Compound, Space group, System, Functional, Result
Y₂TiN₂Se₂, "I4₁/acd, no. 142", face: (0 0 1), r²SCAN, mean surface energy of the equilibrium shape 0.35 J/m²; share of the equilibrium shape on its main form of face 75 %; flatness of the equilibrium shape 5.56; elongation of the equilibrium shape 1; sphericity of the equilibrium shape 0.57; formation energy of a 5 nm particle -1.885 eV per atom
La₅Si₄, "Pnma, no. 62", -, r²SCAN, mean surface energy of the equilibrium shape 0.95 J/m²; flatness of the equilibrium shape 1.06; elongation of the equilibrium shape 1.01; sphericity of the equilibrium shape 0.96; formation energy of a 5 nm particle -0.554 eV per atom